Calculated properties

Formula & Method & Remark & Electronic contribution to the dielectric constant & Total static dielectric constant \\
\hline
amorphous Zn54In46 oxide & r2SCAN+rVV10 & a learned potential made the glass & 4.54 & 14.5 \\
amorphous In-Ga-O (cation ratio In:Ga = 64:36) & r2SCAN+rVV10 & a learned potential made the glass & 4.23 & 16.0 \\
amorphous Ge–Sb–Se (35 at.% Ge, 14 at.% Sb and 51 at.% Se) & r2SCAN+rVV10 & a learned potential made the glass & 11.7 & 21.6 \\
amorphous Hf$_{0.5}$Mg$_{0.28}$Zr$_{0.22}$O$_x$ & r2SCAN+rVV10 & a learned potential made the glass & 4.13 & 19.5 \\